According to r2SCAN+rVV10, polar orthorhombic (Pca21) Hf0.5Zr0.5O2 with Y on 12.5% of the cation sites and compensating vacancies on 3.12% of the O sites ((111) film with εxx = εyy = 0% in the film plane, one quasirandom Hf14Zr14Y4O62 supercell, monodomain, index 1 for the long axis, index 3 for the polarization direction relative to fluorite) has a clamped-ion piezoelectric coefficient e33 of 0.50 C/m2, a relaxed-ion minus clamped-ion piezoelectric constant e33 of -1.12 C/m2 and a C33 (clamped-ion) of 422 GPa.